Simulation summary

[HISS] V_O–F complex near the a-HfO2/a-SiO2 interface, depth in a-HfO2 = 2.7 Å, relative to interface 1 (remark: one site in one model; shallow levels aren't counted; includes a wider rearrangement of the stack): stable charge with the Fermi level at the VBM of amorphous HfO2 = 1 e, stable charge with the Fermi level at the CBM of amorphous HfO2 = -1 e